DFT results

## In8N7As in Pm, neutral In vacancy (site 5 of 8), 32-atom cell, from the pure elements
DFT-PBEsol results
remark: doubtful: the cell, or its vacuum, may be too small for this result
E_f: 4.35 eV

## Ag2 Rb2 Se2 Te2 Zr1 in C2, neutral Se self-interstitial, 36 atoms/cell
mTASK results
computed widest gap in the density of states around E_F: 2.511 eV
computed energy separation between the highest filled and lowest empty states: 2.511 eV

## Ag1 In1 Se2 in R-3m, (11-20) surface, t_film = 3.9 Å
DFT-PBEsol results
computed band-gap energy: 2.34 eV
experimental value: bulk Ag1 In1 Se2 (chalcopyrite, I-42d): band gap 1.2 eV (298 K)

## Au1 Cu1 F6 in R-3, Zn atom occupying an Au lattice site, 1 in every 4 substituted
TM results
remark: doubtful: a missing or small moment may come from starting with too little spin, or none
net spin magnetisation per cell: 0.000 Bohr magnetons
maximum site-projected spin moment: 0.000 Bohr magnetons

## Bi1 Se4 Te1 in P2/m
HSE06+D3(BJ) results
average DOS within approximately ±0.2 eV of the Fermi level: 0.447 states/eV per atom

## Ag1 Ba4 Ca1 in P4/mmm, (110) surface, t_film = 8.7 Å
r2SCAN+SOC results
vacuum work function: 2.30 eV

## Cu2 La1 Ni1 in R3m, (11-20) surface, t_film = 6.2 Å
hybrid DFT (HSE06) results
remark: doubtful: it includes the strain energy of another functional's geometry
surface energy σ: 1.17 J m-2

## fluorite-type NiSi2, (311) surface, t_film = 4.9 Å
DFT-PBEsol results
surface energy σ: 1.75 J m-2

## Al1 Ga1 In2 S2 Se1 Te1 in Pm
hybrid DFT (HSE06) results
remark: doubtful: it includes the strain energy of another functional's geometry
ΔE_mix vs. Pm In3GaTeSeS2 and Pm Al3GaTeSeS2: 26.83 meV/atom

## Au1 Ni1 Sb1 Sn1 in P3m1, Cd atom occupying a Sn lattice site, 1 in every 9 substituted
MS-B86bl results
remark: doubtful: it includes the strain energy of another functional's geometry
energy of substitution: 0.38 eV

## Ag2 Ge1 K2 Se4 in Fddd, (010) surface, t_film = 6.8 Å
hybrid DFT (HSE06) results
computed lowest direct band-gap energy E_dir: 2.555 eV

## Au1 Bi2 Pt1 in R-3m
DFT (r2SCAN) results
average DOS within approximately ±0.4 eV of the Fermi level: 0.404 states/eV per atom

## In2 S1 Sc2 in R-3m, (11-20) surface, t_film = 7.0 Å
r2SCAN+SOC results
computed band-gap energy: 0.00 eV

## Ir1 Ru1 in P-6m2
SevenNet-0 (machine-learned potential) results
E_f: 0.04 eV atom⁻¹

## Cr1 O4 Pd1 in Cmmm, (010) surface, t_film = 9.5 Å
DFT-PBEsol results
average DOS within approximately ±0.2 eV of the Fermi level: 0.488 states/eV per atom
near-E_F spin polarization: 38.29 %
maximum site-projected spin moment: 1.076 Bohr magnetons

## Cs2CdGeTe4 in I-42m
DFT (r2SCAN) results
E_f: -0.76 eV atom⁻¹